Within PBEsol, the (111) face of Ti3Te (Pm-3m) (film 11.8 angstroms in thickness) is found to have a γ_surf of 1.3 J/m².
Within LDA, the (001) face of RuRh5Al6 (Immm) (film 18.9 angstroms in thickness) (remark: doubtful: it includes the strain energy of another functional's geometry) is found to have a γ_surf of 2.4 J/m².